Calculated properties

Task: estimate the PBEsol result for TiCoSi (P-62m, no. 189) (+0.75% uniaxial strain along [0001]).
Answer: mean transverse strain -0.240 %

Q: What does PET-OMAD-S (machine-learned potential) give for Sn2Ge5Si5 (P1)?
A: The shear modulus (Hill average) is 34.84 GPa, the Young's modulus (Hill average) is 89.04 GPa, the Poisson's ratio (Hill average) is 0.278, the Vickers hardness (empirical estimate) is 5.261 GPa, the longitudinal speed of sound in a polycrystal is 5.067 km/s and the transverse speed of sound in a polycrystal is 2.810 km/s.

Q: What does PET-OMat-S (machine-learned potential) give for TaVCN (P-6)?
A: The volume is 10.8 Å³ per atom.

Q: What does PBEsol+D3(BJ) give for Li3Ag2F5 (Immm, no. 71)?
A: The hole mass (harmonic mean over directions) is 2.268 m_e.

Task: estimate the LDA result for Sr2BiTaO6 (Pmm2, no. 25) (at 4 GPa).
Answer: volume 15.3 Å³ per atom

Q: What does PBEsol give for Fe2Co4InAl (R-3m, no. 166) (+2.4% biaxial strain in the (0001) plane)?
A: The volume is 12.3 Å³ per atom.

Q: What does r2SCAN give for As2Sb2SeTe5 (Pm, no. 6) (-1% biaxial strain in the (001) plane) (remark: doubtful: the k-points may have missed a band edge, or a crossing of bands)?
A: The calculated smallest direct gap is 0.238 eV.

Task: estimate the PBEsol result for YScNb2O8 (P2, no. 3) (-1.5% biaxial strain in the (001) plane).
Answer: mean electron mass 1.92 electron masses

Task: estimate the PET-OMat-S (machine-learned potential) result for Cr2CoGa (Fm-3m, no. 225).
Answer: volume 12.6 Å³ per atom

Q: What does LDA give for a sheet of MoTe2 (+1.6% uniaxial strain in its plane, at right angles to a shortest lattice vector, other dimensions held)?
A: The hole mass (harmonic mean over directions) is 0.631 m_e, the energy relative to the unstrained cell is 2.588 meV/atom and the uniaxial stress, positive in tension is 1.433 N/m.

Task: estimate the PBE+U result for Cs2RbCoO3 (P213, no. 198).
Answer: net moment 0.57 μB per atom

Task: estimate the r2SCAN result for Ge3C (P3m1, no. 156).
Answer: volume 17.1 Å³ per atom

Task: estimate the r2SCAN result for α-lithium aluminate (R-3m, no. 166) (-0.5% uniaxial strain along [0001]).
Answer: energy relative to the unstrained cell 0.168 meV/atom and uniaxial stress, positive in tension -1.353 GPa

Task: estimate the HSE06 result for Mg2ZnO3 (P-3m1, no. 164) (-1.5% uniaxial strain along [0001]).
Answer: calculated smallest direct gap 5.169 eV

Q: What does PBEsol give for Ga3AlAs4 (P-4m2) (+1% biaxial strain in the (001) plane)?
A: The calculated smallest direct gap is 0.572 eV.
Experiment gives Ga0.75Al0.25As (alloy, F-43m) a band gap of 1.81 eV (film, 300 K, direct, reflectivity).

Q: What does r2SCAN give for Si3CSn2 (P3m1) (+1.5% biaxial strain in the (0001) plane)?
A: The calculated band gap is 0.00 eV.